Task: estimate the PET-OMat-S (machine-learned potential) result for Pb₂TiTaO₆ (P4/mmm).
Answer: bulk modulus 172 GPa

Q: What does MACE-MPA-0 (machine-learned potential) give for SnGeSeTe (R3m)?
A: The bulk modulus is 28 GPa.

Q: What does DFT (PBEsol) give for Y₂AuPd₃ (P4mm)?
A: The bulk modulus is 117 GPa.

Q: What does hybrid DFT (HSE06) give for WC₂ (R3̄m)?
A: The bulk modulus is 416 GPa.

Task: estimate the MACE-MPA-0 (machine-learned potential) result for Sn₄PbSi₃ (Amm2).
Answer: bulk modulus 43 GPa

Task: estimate the PET-OMat-S (machine-learned potential) result for ilmenite-type ZnTiO₃.
Answer: bulk modulus 169 GPa

Task: estimate the DFT (r2SCAN) result for Ru₂MoAl₇Co (Cm).
Answer: bulk modulus 160 GPa

Q: What does DFT-LDA give for NbS₂H (R3m)?
A: The bulk modulus is 64 GPa.